Calculated properties

Task: estimate the HSE06 result for a Be–H defect pair (Be$_{\mathrm{Ga}}$–H$_{\mathrm{i}}$) in beta-Ga$_{2}$O$_{3}$ (C2/m) (charge +1, spin 1/2, on the Ga site with 4 O at a mean 1.84 Å, about C1 symmetry, nucleus: O with 1 Be at 1.73 Å and 2 Ga at 1.93 to 2.11 Å, with the most spin).
Answer: ¹⁷O Fermi contact term -67.8 MHz, A$_{dip}$(¹⁷O) (A∥ = A$_{iso}$ + 2A_dip) -114 MHz, ¹⁷O C$_{Q}$ -9.93 MHz, asymmetry parameter of the electric-field-gradient (EFG) tensor 0.24, N↑ − N↓ in the atom's Voronoi cell 0.734 electrons and s contribution to the site's PAW-sphere spin magnetisation 0.014 electrons

Task: estimate the r²SCAN ΔSCF on r²SCAN+rVV10 geometries result for a C atom (bonded to O and Co; one of 2 alike) of intact adsorbed CoCp(CO)2 on clean Al(111) surface (adsorbed at a surface density of 0.91 × 10¹⁴ per cm²) (remark: not checked against measurements; partly dissociated, with a bond stretched by over 18%).
Answer: C 1s CLS (ref. C bonded to O and Co in gaseous Co(C5H5)(CO)2, work function of the adsorbate-free surface added) -2.60 eV, initial-state part of the C 1s shift (relative to C bonded to O and Co in gaseous CoCp(CO)2, after adding the adsorbate-free surface's work function) 0.01 eV and final-state (screening) part of the C 1s shift (relative to C bonded to O and Co in gaseous CoCp(CO)2, after adding the adsorbate-free surface's work function) -2.61 eV

Q: What does HSE06 ΔSCF on r²SCAN geometries give for a F–In defect pair (F$_{\mathrm{O}}$–In$_{\mathrm{Hf}}$) in monoclinic HfO$_{2}$ (P2$_{1}$/c) (charge -2, on the O site with 3 Hf at 2.04 to 2.14 Å, atom: In with 4 O at 2.13 to 2.70 Å, part of the defect) (remark: such values missed their lab check, which had only other elements)?
A: The In 3d core-level shift with respect to In_Hf in the -1 charge state is -0.55 eV.

Q: What does PBEsol ΔSCF on r²SCAN+rVV10 geometries give for a Cl atom (in BCl2; bonded to B) of the adsorbed product of the step BCl3 → BCl2* + Cl* on clean α-Al$_{2}$O$_{3}$(0001) slab (adsorbed at a surface density of 0.73 × 10¹⁴ per cm²) (remark: not checked against measurements; the product may have lower forms)?
A: The Cl 2p3/2 core-electron binding energy shift (ΔCEBE) relative to Cl bound to B in an isolated BCl$_{3}$ molecule is -0.15 eV.

Q: What does r²SCAN ΔSCF on r²SCAN+rVV10 geometries give for a C atom (in C2H6Ga; bonded to 3 H and Ga; one of 2 alike) of the adsorbed product of the step O-H* + GaMe3 → O-GaMe2* + CH4 on hydroxylated monoclinic ZrO$_{2}$($\bar{1}$11) surface (4.5 bridging OH/nm²) (adsorbed at a surface density of 0.75 × 10¹⁴ per cm²) (remark: not checked against measurements; the product may have lower forms)?
A: The ΔBE(C 1s) vs. C bonded to 3 H and Ga in GaMe3(g) is -1.18 eV, the ΔE$_{i}$ of the C 1s level w.r.t. C bonded to 3 H and Ga in gaseous GaMe3 is 0.07 eV and the final-state relaxation contribution to the C 1s BE shift with respect to the C atom bonded to 3 H and Ga in the gas-phase TMG molecule is -1.25 eV.

Q: What does r²SCAN ΔSCF on HSE06 geometries give for a Zr atom (bonded to 7 O at 1.99 to 2.62 Å; 3.3 Å from the defect's centre; 1.5 Å into the orthorhombic Hf0.5Zr0.5O2 from the interface) at an O vacancy with added N (charge +5; 1.0 Å into the amorphous SiO2 from the interface) in a stack of orthorhombic Hf0.5Zr0.5O2(100) on amorphous SiO2 (remark: atoms' shifts narrowly missed their lab check; one small model of the interface; the alloy is an ordered stand-in; includes a wider rearrangement of the stack; atoms move off their sites; the passivant doesn't stay bonded at the defect; a final state kept from drawing electrons into an empty level)?
A: The Zr 3d core-level shift from the average line within undefected orthorhombic-phase Hf$_{0.5}$Zr$_{0.5}$O$_{2}$ is 1.42 eV.

Q: What does RPBE//rev-vdW-DF2 give for *CH$_{3}$OH → *CH$_{2}$OH + *H on Mo(110) predosed with oxygen to 10.7 atoms nm⁻² (surface cell area 1.12 nm²) (remark: the layer rearranges into a lower form than its reference; the layer has a lower arrangement that the search missed)?
A: The activation barrier for the back reaction starting from separately adsorbed products is 1.00 eV.

Task: estimate the ωB97X-D3(BJ) result for the gas-phase protolysis MoH2(EtCp)2 + CH3OH → MoH2(CH3O)(EtCp) + EtCpH (EtCpH: 1-ethylcyclopentadiene).
Answer: entropy of reaction at 298 K and 1 bar 46.3 J/(mol K) and reaction zero-point energy change ΔE$_{ZPE}$ -5.9 kJ/mol